Computed values

compound  space group  functional  enthalpy of mixing ΔH_mix from the Pmn21 end members Al2PAs and Al2SbAs [meV per atom]
Al4SbPAs2  Pm  DFT-LDA  18.09